Calculated properties

Within PBEsol+D3, Mg3BeSeTe3 in Pmm2 (remark: doubtful) is found to have a hole effective mass mh* harmonically averaged over directions of 0.509 m_0.
Within HSE06 hybrid DFT, CsK2LiCl4 in Cmmm (remark: doubtful) is found to have a hole effective mass mh* harmonically averaged over directions of 1.776 m_0.
Within DFT-LDA, RbNa5H6 in P-62m (remark: doubtful) is found to have a hole effective mass mh* harmonically averaged over directions of 1.190 m_0.
Within MS0, CsNaH2I4 in I422 is found to have a hole effective mass mh* harmonically averaged over directions of 0.917 m_0.
Cd3MoN4 in Pmn21 was studied in r2SCAN+rVV10 (remark: doubtful), where its hole effective mass mh* harmonically averaged over directions equals 1.337 m_0.
Within r2SCAN meta-GGA, SrPdO3 in P63mc is found to have a hole effective mass mh* harmonically averaged over directions of 2.408 m_0 and a maximum zone-centre vibrational frequency of the computational cell of 632.3 cm⁻¹.
NaBaSeF in P4/nmm was studied in DFT (PBEsol), where its hole effective mass mh* harmonically averaged over directions equals 0.878 m_0, its Voigt–Reuss–Hill shear modulus equals 21.20 GPa, its isotropic Young's modulus in the Voigt–Reuss–Hill (VRH) scheme equals 54.06 GPa, its second-order elastic constant C11 equals 77.31 GPa and its second-order elastic constant C12 equals 18.29 GPa.
Within MN15-L, BaSrMgAs2 in Cm is found to have a hole effective mass mh* harmonically averaged over directions of 0.542 m_0.
AlB4N5 in I-4 was studied in rev-vdW-DF2, where its hole effective mass mh* harmonically averaged over directions equals 0.605 m_0.
RbAuICl in R3m was studied in DFT (PBEsol), where its hole effective mass mh* harmonically averaged over directions equals 1.537 m_0, its second-order elastic constant C11 equals 8.18 GPa, its second-order elastic constant C12 equals 6.64 GPa, its second-order elastic constant C13 equals 6.82 GPa and its second-order elastic constant C33 equals 14.48 GPa.
Within r2SCAN meta-GGA, Mg6GeO8 in Fm-3m is found to have a hole effective mass mh* harmonically averaged over directions of 1.204 m_0.
Rb3KSe2 in P-4m2 was studied in r2SCAN meta-GGA, where its hole effective mass mh* harmonically averaged over directions equals 2.659 m_0.